Calculated properties

At the DFT-HSE06 level, the point defect Cr_Si in 4H-carborundum (4H polytype, charge -2, spin 2, on the quasi-cubic site of Si, about C3v symmetry, nucleus: Si with 4 C at 1.81 to 1.90 Å, 3.08 Å from the atom with the most spin, mean of 6 alike) (remark: the isotropic part lacks core polarization) shows a ²⁹Si principal hyperfine coupling constant (smallest in magnitude) of -9.53 MHz, a median-magnitude eigenvalue of A(²⁹Si) of -10.2 MHz and a ²⁹Si A-tensor eigenvalue of greatest magnitude of -11.2 MHz.
According to DFT-HSE06, the point defect Cr_Si in α-quartz silicon dioxide (charge 0, spin 1, about C2 symmetry, nucleus: Si with 4 O at 1.61 to 1.62 Å, 3.13 Å from the atom with the most spin, mean of 2 alike, the lower in isotropic coupling's size of 2 such) (remark: the isotropic part lacks core polarization) has a ²⁹Si principal hyperfine coupling constant (smallest in magnitude) of -3.20 MHz, a median-magnitude eigenvalue of A(²⁹Si) of -3.83 MHz and a ²⁹Si A-tensor eigenvalue of greatest magnitude of -5.92 MHz.
At the DFT-HSE06 level, Zn_Si–Ge_Si in diamond cubic elemental silicon (charge 0, spin 1, about Cs symmetry, nucleus: Si with 3 Si at 2.33 to 2.35 Å and 1 Zn at 2.44 Å, 3.92 Å from the atom with the most spin, mean of 2 alike) (remark: the ground state is unsure; the isotropic part lacks core polarization) shows a ²⁹Si principal hyperfine coupling constant (smallest in magnitude) of -22.8 MHz, a median-magnitude eigenvalue of A(²⁹Si) of -23.6 MHz and a ²⁹Si A-tensor eigenvalue of greatest magnitude of -68.2 MHz.
According to DFT-HSE06, interstitial Ta in beta-Si3N4 (space group P63/m) (charge +3, spin 1, about S6 symmetry, nucleus: Si with 4 N at 1.72 to 1.75 Å, 4.55 Å from the atom with the most spin, mean of 6 alike) (remark: the isotropic part lacks core polarization) has a ²⁹Si principal hyperfine coupling constant (smallest in magnitude) of -0.16 MHz, a median-magnitude eigenvalue of A(²⁹Si) of -0.34 MHz and a ²⁹Si A-tensor eigenvalue of greatest magnitude of -0.65 MHz.
According to DFT-HSE06, the point defect V_Si in zircon-type hafnium orthosilicate (charge +1, spin 3/2, about Cs symmetry, nucleus: Si with 4 O at 1.63 Å, 3.69 Å from the atom with the most spin) (remark: this charge is never the stable one; a lower, rearranged state exists; the state is in doubt; the ground state is unsure; the isotropic part lacks core polarization) has a ²⁹Si principal hyperfine coupling constant (smallest in magnitude) of -6.82 MHz, a median-magnitude eigenvalue of A(²⁹Si) of -6.86 MHz and a ²⁹Si A-tensor eigenvalue of greatest magnitude of -9.78 MHz.
At the DFT-HSE06 level, the point defect Ge_Si in disilicon dinitride oxide (Si2N2O) (space group #36) (charge -1, spin 1/2, about C1 symmetry, nucleus: Si with 1 O at 1.63 Å and 3 N at 1.69 to 1.74 Å, 3.1 Å from the atom with the most spin) (remark: this charge is never the stable one; the isotropic part lacks core polarization) shows a ²⁹Si principal hyperfine coupling constant (smallest in magnitude) of -7.88 MHz, a median-magnitude eigenvalue of A(²⁹Si) of -8.28 MHz and a ²⁹Si A-tensor eigenvalue of greatest magnitude of -11.5 MHz.